Computed values

SrSn2Br5Cl (Cm) (on the lattice of SrPb2Br5Cl) was studied in r2SCAN meta-GGA, where its min. optical phonon freq. at Γ (imag. as negative) equals -49.47 1/cm, its relative permittivity ε$_r$ (electronic contribution, averaged over directions) equals 4.028 and its direction-averaged n(0) equals 2.007. Within r2SCAN meta-GGA, ZrGa2 (Cmcm) is found to have a min. optical phonon freq. at Γ (imag. as negative) of 71.80 1/cm. Al$_3$RuTa$_2$ (R-3m, no. 166) was studied in HISS, where its min. optical phonon freq. at Γ (imag. as negative) equals 105.2 1/cm. Within HSE06 hybrid DFT, InCo$_3$Mg$_2$ (Cmmm, no. 65) (on the lattice of Mg2Rh3In) (remark: doubtful: the run may have ended in a false, metastable or unconverged electronic or spin state) is found to have a min. optical phonon freq. at Γ (imag. as negative) of -149.8 1/cm. Within DFT (PBEsol), A15 AuTa$_3$ is found to have a min. optical phonon freq. at Γ (imag. as negative) of 74.24 1/cm. Within r²SCAN+D3(BJ), ThSe$_2$Cl$_2$ (C2/m, no. 12) (-1.5% biaxial strain in the (001) plane) is found to have a min. optical phonon freq. at Γ (imag. as negative) of 35.34 1/cm. Al$_2$Ga$_3$PAs$_4$ (R3m, no. 160) was studied in GFN1-xTB (tight binding), where its min. optical phonon freq. at Γ (imag. as negative) equals 38.04 1/cm. PdAuSrSi$_2$ (I-4m2, no. 119) was studied in HSE06 hybrid DFT, where its min. optical phonon freq. at Γ (imag. as negative) equals 68.32 1/cm.